First-principles data

Experimentally, Si (Fd-3m) has a defect level above the valence band of 0.26 eV (for Ti, acceptor) and a defect level below the conduction band of 0.09 eV (single crystal, for Ti, acceptor, -/0, DLTS). DD-r2SCAN predicts that a substitutional titanium impurity in elemental silicon (net spin moment: 0 μB for charge 0, 1 μB for charge -1) has an acceptor ionization energy (0/−1) of 0.98 eV and a (0/−1) defect level below the bottom of the conduction band of 0.17 eV.
ωB97M-V/C-PCM//B3LYP-D4 predicts that the cleavage of the Si–Ge bond by aqueous OH⁻ in the Si(GeH3)2(OH)-GeH3 cluster model of SiGe (with 3 extra explicit water molecules and 1 M etchant, via an associative route) (remark: this method missed its lab check; the change with temperature is unreliable; ωB97M-V's barriers for Ge and SiGe are far above those from measured etch rates) has a per-bond log10 TST rate (rate in s⁻¹) for 1 M etchant at T = 80 °C of 5.3.
LAK on r2SCAN geometries gives an O atom (bonded to 2 In and 2 Zn at 1.99 to 2.21 Å) in amorphous In-Ga-Zn oxide (In:Ga:Zn = 2:1:1) (defect-free, quenched sample 6) (remark: such values missed their lab check; a learned potential made the glass) a ¹⁷O quadrupolar coupling constant C_Q of 4.23 MHz.
r2SCAN+rVV10 gives a rutile TiO2/HfO2 (001) superlattice (2/1 cation-plane stacking, zero stress, P21/c symmetry) (remark: not checked against measurements; the rutile cell can't hold a distortion that may lower it; functionals give different space groups) a normalized projection of the VBM onto O atoms of 0.99 and a titanium character of the conduction-band-edge states of 0.94.
PBEsol ΔSCF on r2SCAN+rVV10 geometries predicts that a surface Ge atom (bonded to H and 2 Ge, and to Ga of the adsorbate; 0.2 Å above the adsorbate-free surface's top heavy atom) beside reacted GaMe3 (split into C2H6Ga (on Ge) and CH3 (on Si)) on Si0.5Ge0.5(100)-(2×1), with one H on each dimer atom (coverage 0.82 per nm²) (remark: its lab check passed, but had no case like this; one random arrangement of the alloy; a 3p hole stands in for the 3d one; other products may be lower) has a Ge 3d5/2 binding energy (referenced to the vacuum level of the adsorbate-free surface, calibrated to one measured line) of 33.69 eV and a binding energy offset of the germanium 3d5/2 photoemission peak from the substrate's own peak of 0.00 eV.
PBEsol ΔSCF on r2SCAN+rVV10 geometries gives a Ru atom (in C8H10O2Ru; bonded to 6 C, and to 2 Al of the surface) of reacted tricarbonyl(2,3-dimethylbutadiene)ruthenium (split into C8H10O2Ru (on Al and Ru) and CO (on Ru)) on bare RuAl (110) substrate (surface coverage 1.00 nm⁻²) (remark: its lab check passed, but had no case like this; other products may be lower; less sure for a transition metal in a compound) a binding energy offset of the ruthenium 3d5/2 photoemission peak from the substrate's own peak of 1.04 eV.
r2SCAN+rVV10 predicts that acetylacetone (enol) adsorbed on diamond(100)-(2×1), with one H on each dimer atom (coverage 0.99 per nm², intact) has a closest nonbonded contact between adsorbate C and surface H of 2.62 Å and a largest Δr(O–H) upon adsorption of -0.010 Å.
CCSD(T)//ωB97X-D3(BJ) gives the dissociative ionization channel Fe(allyl)(g) + e⁻ → Fe⁺(g) + allyl(g) + 2 e⁻ (remark: not checked against measurements; a ground state's spin is unsure) a thermochemical threshold Eth(0 K) of 9.20 eV.
transition-state theory on r2SCAN+rVV10 predicts that the reaction Ru(tmm)(CO)3 → Ru(tmm)(CO)2* + CO* (Ru(tmm)(CO)3 = tricarbonyl(trimethylenemethane)ruthenium) at a full inhibitor layer of ethanol (bound by EtOH → C2H5O* + ½ H2; 6.7 per nm²) on clean (100) surface of TiN (at a gas pressure of 10 Pa, in a 1.78 nm² simulation cell) (remark: not checked against measurements; with estimated vibrations) has a log10(k_rev/s⁻¹) at 250 °C of 0.2.
RPBE//rev-vdW-DF2 gives CH4 adsorbed on Al/Ir-terminated IrAl(110) (remark: the same calculation in rev-vdW-DF2 missed its lab check) a surface binding energy of the adsorbate, Eb (negative if bound) of 0.05 eV.
r²SCAN predicts that a missing aluminum atom in zirconium trialuminide (space group #139) (Wyckoff position 4e (Al), D0_23 phase) has a relaxation volume in a 200-site supercell of -1.8 Å3 and a shortest vacancy–Zr distance of 2.85 Å.
r²SCAN gives a single F atom inserted into amorphous Ta2N (single cell, lowest-energy site, Ta neighbors at 2.21, 2.32, 2.71 and 2.78 Å) (remark: a most stable site has a host atom moved to another place, and a lower one may have been missed; a learned potential made the glass) a Bader charge QB of fluorine of -0.81 e, an est. partial vol. of F of 11.7 Å3 and a greatest distance moved by a host atom (one of the nitrogen atoms) of 2.02 Å.
rev-vdW-DF2 predicts that cyclo[C(CH2CH3)(SiH2)CHCHCHCH]* on Ru/Si-terminated CsCl-type RuSi(110) has a shortest Si–Ru bond length between adsorbate and surface of 2.40 Å, a nearest-neighbour distance from adsorbate Si to surface Si of 2.63 Å, a shortest H–Ru bond length between adsorbate and surface of 1.75 Å, a shortest C–Ru bond length between adsorbate and surface of 2.26 Å, a longest C-C bond length in the adsorbate of 1.57 Å and a C–Si bond length in the adsorbate of 1.97 Å.
HSE predicts that interstitial Mo in cubic Y2O3 (space group Ia-3) (remark: a lower state may be missing; this method missed its lab check on levels) has an emission linewidth at 300 K for hole capture by the +2 charge state of 0.63 eV.
r2SCAN+rVV10 predicts that t-ZrO2:Gd (P42/nmc) with 18.8% Gd on the cation sublattice and 4.69% charge-compensating V_O on the O sublattice (stress-free, Zr26Gd6O61 SQS supercell, one configuration) (remark: this method missed its lab check; the tetragonal cell is distorted, and is tetragonal only on average; nearer to cubic than to tetragonal) has a one third of the trace of the static dielectric tensor at fixed strain of 35.3, a smallest eigenvalue of the static εr tensor at zero strain change of 31.3, an intermediate principal value of the clamped static dielectric tensor of 36.6 and a highest principal static k value at fixed strain of 38.2.
ωB97M-V//ωB97X-D3(BJ) gives the gas-phase dissociative electron attachment e⁻ + SiH2(nPr) → SiH2 + nPr⁻ (remark: not checked against measurements) a thermochemical threshold Eth(0 K) of 2.57 eV.